Computed values

We ran HISS on monoclinic HfTiNb4 in C2/m, #12 (2/2 SL) (remark: doubtful: the cells may differ in a second way, such as a distortion that only some of them made, so their differences needn't come from the stated change) and found that its density of states N(E) averaged over approximately EF ± 0.4 eV is 0.823 states/eV per atom.
When a sheet of InSb2Se (two layers, turned 180°, Sb over Se) is calculated with mBEEF, the density of states N(E) averaged over approximately EF ± 0.2 eV is 0.406 states/eV per atom.